First-principles data

orthorhombic Ag₂SiO₃ (001)/cubic Si (110) interface | r2SCAN+rVV10 | ideal work of separation: 2.79 J/m² | shortest film–substrate distance: 1.66 angstrom | interfacial dipole: -0.936 eV
body-centered cubic W (110)/cubic Fe (110) interface | r2SCAN+rVV10 | ideal work of separation: 5.63 J/m² | shortest film–substrate distance: 2.53 angstrom | work function of W minus that of Fe: -0.285 eV
hexagonal TiSe (101̄0)/tetragonal W₂B (001) interface | r2SCAN+rVV10 | ideal work of separation: 2.94 J/m² | shortest film–substrate distance: 2.48 angstrom | work function of TiSe minus that of W₂B: -1.14 eV
face-centered cubic Al (111)/tetragonal TaRu (110) interface, lattice match 4 | r2SCAN+rVV10 | ideal work of separation: 4.05 J/m² | shortest film–substrate distance: 2.52 angstrom | work function of Al minus that of TaRu: -0.552 eV
rhombohedral RbYS₂ (101̄4)/orthorhombic CsS (010) interface, lattice match 3 | r2SCAN+rVV10 | ideal work of separation: 0.342 J/m² | shortest film–substrate distance: 2.88 angstrom | interfacial dipole: 0.388 eV
Pca21 ZrO2(110) on I23 Bi12GeO20(110) | r2SCAN+rVV10 | ideal work of separation: 1.59 J/m² | shortest film–substrate distance: 2.12 angstrom | interfacial dipole: 0.263 eV
Pm-3n V3Sb(100) on Pnma GeS(001) | r2SCAN+rVV10 (remark: this method failed a lab check: work of separation) | ideal work of separation: 2.44 J/m²
1T-PtTe₂ (0001)/rhombohedral NaInSe₂ (101̄1) interface | r2SCAN+rVV10 (remark: this method failed a lab check: work of separation) | ideal work of separation: 0.291 J/m²
hexagonal NiSb (101̄0)/rock-salt NbN (100) interface | r2SCAN+rVV10 | ideal work of separation: 1.20 J/m² | shortest film–substrate distance: 2.87 angstrom | work function of NiSb minus that of NbN: 1.65 eV
Fm-3m Ag(100) on F-43m HoNiSb(100) | r2SCAN+rVV10 (remark: this method failed a lab check: work of separation) | ideal work of separation: 1.94 J/m²
fcc Cu (110)/orthorhombic YF₃ (010) interface | r2SCAN+rVV10 (remark: this method failed a lab check: work of separation) | ideal work of separation: 0.515 J/m²
scheelite-type CaWO₄ (001)/orthorhombic GeAsSe (001) interface | r2SCAN+rVV10 | ideal work of separation: 0.336 J/m² | shortest film–substrate distance: 3.10 angstrom | interfacial dipole: 0.258 eV
tetragonal TiAl (110)/tetragonal BaSrTi₂O₆ (110) [perovskite (100)] interface | r2SCAN+rVV10 (remark: this method failed a lab check: work of separation) | ideal work of separation: 2.59 J/m²
Fm-3m Al(110) on Pm-3m NdHg(110) | r2SCAN+rVV10 | ideal work of separation: 1.84 J/m² | shortest film–substrate distance: 2.73 angstrom | work function of Al minus that of NdHg: 0.750 eV
Cmc21 Ge2ON2(100) on P63/mmc MoSe2(0001) | r2SCAN+rVV10 | ideal work of separation: 0.363 J/m² | shortest film–substrate distance: 2.51 angstrom | interfacial dipole: 2.87 eV
face-centered cubic Au (100)/monoclinic Li₃TaO₄ (010) interface | r2SCAN+rVV10 (remark: this method failed a lab check: work of separation) | ideal work of separation: 0.740 J/m²
orthorhombic Mo₂C (101)/trigonal InSiTe₃ (0001) interface | r2SCAN+rVV10 (remark: this method failed a lab check: work of separation) | ideal work of separation: 2.11 J/m²
Fm-3m LaS(100) on R3m NiS(11-20) | r2SCAN+rVV10 | ideal work of separation: 2.15 J/m² | shortest film–substrate distance: 2.76 angstrom | work function of LaS minus that of NiS: -3.66 eV
monoclinic SrBiO₃ (011)/hexagonal InN (101̄0) interface | r2SCAN+rVV10 | ideal work of separation: 1.23 J/m² | shortest film–substrate distance: 2.13 angstrom | interfacial dipole: -1.35 eV
monoclinic Ba₃P₁₄ (010)/hexagonal MoSe₂ (0001) interface, lattice match 2 | r2SCAN+rVV10 | ideal work of separation: 0.188 J/m² | shortest film–substrate distance: 3.08 angstrom | interfacial dipole: 0.125 eV
B1 MgO (100)/hexagonal AlN (101̄0) interface | r2SCAN+rVV10 | ideal work of separation: 1.39 J/m² | shortest film–substrate distance: 1.83 angstrom | interfacial dipole: -1.55 eV
monoclinic MoTe₂ (001)/wurtz-stannite Cu₂MgSiSe₄ (110) interface | r2SCAN+rVV10 (remark: this method failed a lab check: work of separation) | ideal work of separation: 0.266 J/m²
cubic RbF (100)/cubic SrTiO₃ (100) interface, lattice match 2 | r2SCAN+rVV10 | ideal work of separation: 0.579 J/m² | shortest film–substrate distance: 1.97 angstrom | interfacial dipole: -2.26 eV
hexagonal Mg (0001)/cubic MgPd (110) interface | r2SCAN+rVV10 | ideal work of separation: 1.87 J/m² | shortest film–substrate distance: 2.57 angstrom | work function of Mg minus that of MgPd: -0.379 eV